{"formula": "Pb3SnSeTe3", "sg": "P4/mmm", "xc": "GAM", "remark": "doubtful: the gap is so narrow that the bands may be inverted", "hole mass (harmonic mean over directions) [m_e]": 0.143}